First-principles data

[PBE0-D3(BJ) on r2SCAN+rVV10 geometries] Zr2Al2O7 glass, reaction Zr-O + H2 → Zr-H + H-O of one molecule with one Zr-O bond, for one 2.23 Å Zr–O bond chosen for its low-energy transition state, attacked Zr coordinated by 7 O, leaving O by 3 Zr, Zr–O–Zr angles 87° and 146° to that bond (remark: barely checked against measurements; a learned potential made the glass; other bonds change too; probably about 0.2 eV too low, to judge by coupled cluster on molecules; the search is unsure in glasses with a metal): transition-state energy (relative to the free gas and the empty glass) = 0.92 eV, activation barrier (from the molecule's lowest state beside the bond) = 0.39 eV
[r2SCAN ΔSCF on r2SCAN+rVV10 geometries] uncovered (111) face of rhodium, Al atom (bonded to 3 N, and to 3 Rh of the surface) of intact adsorbed Al(NMe2)3, adsorbed at an areal density of 1.01/nm² (remark: not checked against measurements): core-level Al 2p3/2 binding-energy shift (relative to Al bonded to 3 N in gaseous Al(NMe2)3, after adding the adsorbate-free surface's work function) = -0.15 eV, initial-state part of the Al 2p3/2 shift (relative to Al bonded to 3 N in gaseous Al(NMe2)3, after adding the adsorbate-free surface's work function) = 2.28 eV, final-state (screening) part of the Al 2p3/2 shift (relative to Al bonded to 3 N in gaseous Al(NMe2)3, after adding the adsorbate-free surface's work function) = -2.43 eV
[binary-encounter-Bethe (BEB) theory on G0W0 levels//ωB97X-D3(BJ)] gaseous AlH2(nPr), name: dihydrido(propyl)aluminium (remark: not checked against measurements): total electron-impact ionization cross section at 100 eV = 12.4 Å², total electron-impact ionization cross section at 200 eV = 9.48 Å², total electron-impact ionization cross section at 500 eV = 5.39 Å², total electron-impact ionization cross section at 1000 eV = 3.22 Å²
[harmonic transition-state theory on r2SCAN+rVV10//rev-vdW-DF2] the reaction SiH3CH3* → SiH2CH3* + H* on Si-terminated PtSi(011) (axes b < a < c) precovered with 17.7 Pt per nm², 1.58 nm² cell (remark: the same calculation in rev-vdW-DF2 missed its lab check on clean surfaces' barriers; an adsorbed state may be short-lived; no saddle was found on the path): log10 of the backward rate constant in s⁻¹ (300 °C, per site at unit coverages) = 2.4
[LC-ωPBE-D3(BJ)/SMD//B3LYP-D4] aqueous cleavage of the Ge-Ge bond of GeH2-Ge on an edge of a ten-atom cage cut from germanium and capped with H, as on a (100) face (a cluster model of germanium) by OH⁻, direct reaction in 1 M etchant without forming an adduct, 3 extra explicit solvent waters (remark: this method missed its lab check; ωB97M-V's barriers for Ge and SiGe are far above those from measured etch rates): Gibbs energy barrier at 25 °C (largest rise from the reactants or any minimum reached first) = 128.0 kJ/mol, log10 of the Eyring rate per bond in s⁻¹ (25 °C, 1 mol/L of etchant) = -9.6
[r²SCAN] amorphous gallium zinc oxide with an atomic Ga:Zn ratio of 1:1, Ga atom (bonded to 4 O; 3.97 Å from the defect) at interstitial H (charge +1; as a hydroxyl; nearest metals Ga at 2.4 Å, Zn at 2.7 Å, Ga at 2.8 Å, Zn at 2.8 Å and Ga at 3.4 Å) (remark: such values missed their lab check; a learned potential made the glass): quadrupole coupling C_Q of ⁷¹Ga = -9.0 MHz, field-gradient asymmetry η = 0.74
[r2SCAN ΔSCF on r2SCAN+rVV10 geometries] bare C54-TiSi2(001), C atom (bonded to 2 C and 2 Co) of intact adsorbed dicobalt hexacarbonyl tert-butylacetylene, coverage 0.64 per nm² (remark: not checked against measurements; the thin slab distorts; the surface is metastable, as it has a lower form; partly dissociated, with a bond stretched by over 18%): core-level C 1s binding-energy shift (relative to C bonded to 2 C and 2 Co in gaseous CCTBA, after adding the adsorbate-free surface's work function) = -2.97 eV, initial-state part of the C 1s shift (relative to C bonded to 2 C and 2 Co in gaseous CCTBA, after adding the adsorbate-free surface's work function) = -0.65 eV, final-state (screening) part of the C 1s shift (relative to C bonded to 2 C and 2 Co in gaseous CCTBA, after adding the adsorbate-free surface's work function) = -2.32 eV
[r2SCAN on r2SCAN+rVV10 geometries] (001) facet of monoclinic-phase HfO2, fluorinated to 7.6 bridging F per nm², B atom (bonded to 3 Cl, and to O of the surface) of intact adsorbed BCl3, adsorbed at an areal density of 0.95/nm² (remark: one of several forms of this termination; the surface is metastable, as it has a lower form; partly dissociated, with a bond stretched by over 18%): Bader charge of B (ground state) = 2.12 e, Bader charge of B (with the core hole, counting its charge) = 0.99 e, adsorbate's gain of Bader electrons with the core hole (which overstates the charge transfer) = 0.44
[rev-vdW-DF2] reaction IrCp(CO)2* + O* → Ir(cyclo[CCHCHCHCH])(CO)2* + OH* on Ir(100) (remark: this method missed its lab check; an adsorbate's ring lies on the surface, and has nearly left its metal): activation barrier from the separately adsorbed reactants = 1.40 eV
[r²SCAN] a-In–Ga–Zn–O with cation ratio In:Ga:Zn = 2:1:2, Ga atom (with a share of the trapped electrons; neighbours O at 1.88, 1.89 and 1.95 Å; nearest metal Zn at 2.46 Å; 1.91 Å from the defect) at an O vacancy (charge 0; the missing O was bonded to 1 Ga and 3 Zn; nearest metals Zn at 1.2 Å, Ga at 1.9 Å, Zn at 2.3 Å, Zn at 2.6 Å and Zn at 3.6 Å) (remark: a learned potential made the glass): gain of s electrons in the atom's sphere (relative to the same atom without the defect) = 0.12
[DD-PBE0 + transition-state theory with r2SCAN prefactors] interstitial H in amorphous In-Nb oxide (In:Nb = 5:1), mean over sites (remark: a learned potential made the glass; not checked against measurements; only 4 of 12 sites gave a value; in r2SCAN it would probably ionise first at some sites): log10 of the lowest-barrier hop's rate per second (charge -1, from H on metal to a hydroxyl, at 100 °C) = 1.4, log10 of the lowest-barrier hop's rate per second (charge -1, from H on metal to a hydroxyl, at 250 °C) = 4.8, log10 of the lowest-barrier hop's rate per second (charge -1, from H on metal to a hydroxyl, at 400 °C) = 6.7
[rev-vdW-DF2//r2SCAN+rVV10] otherwise adsorbate-free Si(001)-(2×1) capped by one monolayer of Ge, reaction AsH2* → AsH* + H* (decomposition of an adsorbed fragment; the group's H moves to a surface Ge atom that is two bonds from its site, and its As atom bonds to a surface Ge atom that is two bonds from its site) at the two atoms of one dimer (Ge-AsH2 and Ge-H), 2.36 nm² supercell (remark: not checked against measurements; a bare dimer is flat rather than buckled in some state): reaction energy (to the product, at the best site found) = -0.26 eV